When LiAgAl2Te4 (I-4) is calculated with r2SCAN+rVV10, the cell volume per atom is 30 A^3/atom.